Calculations on Co4PdCu (P-6) with PBEsol yield an arithmetic mean of the Voigt and Reuss shear moduli of 85.36 GPa, an isotropic Young's modulus in the Voigt–Reuss–Hill (VRH) scheme of 226.4 GPa, an elastic constant C11 of 341.1 GPa, an elastic constant C12 of 183.7 GPa, an elastic constant C13 of 130.9 GPa and an elastic constant C33 of 383.1 GPa.

Calculations on Sc3GaSe3S3 (R3) with r2SCAN yield an E_f of -1.63 eV atom⁻¹.

Calculations on Cd2Sn2SiO8 (C2/m) (pressure: 10 GPa) with HSE06@PBE (remark: doubtful: the cells may differ in a second way, such as a distortion that only some of them made, so their differences needn't come from the stated change) yield a calculated VBM–CBM gap of 2.72 eV.

With LDA, we obtain for CrAu3 (Pm-3m) (ε_biax = +2% in the (001) plane) an orbital magnetic moment μL of the most magnetic species of -0.020 Bohr magnetons and a mean in-plane normal stress in the tension-positive convention of 1.713 GPa.